Computed values

Compound	Symmetry	Case	Method	WF [eV]
ordered Ta₀.₅Nb₀.₅P	No. 8	(010) slab, 5.0 Å thick layer	PBE	4.60
Ta2WCN2	Amm2	(010) surface, 4.6 Å film	PBE	4.31
rutile iridium dioxide	-	(001) slab, 7.9 Å thick layer	PBEsol	5.06
WGeSi	No. 107	(110) slab, 11.6 Å thick layer	PBE	4.35